Compound; System; Method; Remark; Result
unsupported 6-cation-layer slab model of the rutile (P42/mnm) TiO2 (101) surface; (2×1) cell, 3 H2O(ads)/50 Å² on each side; r²SCAN+rVV10; "not checked against measurements; sensitive to the arrangement of H"; "magnitude of the vacuum-level step across the film 0.08 eV; ionisation energy change ΔIE from the bare film (bulk band-edge reference, two-face average) -0.68 eV"
free-standing (010) slab of polar orthorhombic (Pca21) HfO2 with 6 cation layers; polar axis: c, adsorbed NH3: 1 per face, cell area: 26 Å²; r²SCAN on r²SCAN+rVV10 geometries; "not checked against measurements; sensitive to the arrangement of H"; magnitude of the vacuum-level step across the film 0.01 eV
unsupported 8-cation-layer ZrO2 (-101) slab cleaved from the monoclinic P21/c phase; H2O adsorbed on both faces, 4 per 35 Å² on each; r²SCAN on r²SCAN+rVV10 geometries; "not checked against measurements; some molecules are loosely bound and turn easily; sensitive to the arrangement of H"; magnitude of the vacuum-level step across the film 0.00 eV
unsupported 8-cation-layer Hf0.5Zr0.5O2 (-101) slab cleaved from the monoclinic P21/c phase; cations ordered in alternating Hf and Zr planes, 3 HCl per surface, in-plane cell area 35 Å²; LDA on r²SCAN+rVV10 geometries; "not checked against measurements; sensitive to the arrangement of H"; magnitude of the vacuum-level step across the film 0.01 eV
freestanding corundum-type Al2O3 (α phase, R-3c) nanosheet with (0001) faces and a thickness of 8 cation layers; reference cell for hkl: 4.8 × 4.8 × 13.0 Å, adsorbate loading per face: 2 H2O per 20 Å²; r²SCAN+rVV10; "not checked against measurements; some molecules are loosely bound and turn easily; sensitive to the arrangement of H"; "magnitude of the vacuum-level step across the film 0.00 eV; ionisation energy change ΔIE from the bare film (bulk band-edge reference, two-face average) 0.60 eV"
a free-standing (010) film of 10 cation layers cut from β (C2/m) Ga2O3; indexed on a 12.2 × 3.0 × 5.8 Å cell, with 2 H2O taken up on each face per 69 Å² cell; r²SCAN+rVV10; "not checked against measurements; sensitive to the arrangement of H"; magnitude of the vacuum-level step across the film 0.00 eV
free-standing wurtzite (P6_3mc) ZnO(10-10) slab with 6 cation layers; 2×1 supercell, 2 × (NH substituted for O) per 34 Å² cell on each surface; r²SCAN on r²SCAN+rVV10 geometries; "not checked against measurements; unsure, as the film's gap is nearly or fully closed in r2SCAN+rVV10; sensitive to the arrangement of H"; magnitude of the vacuum-level step across the film 0.00 eV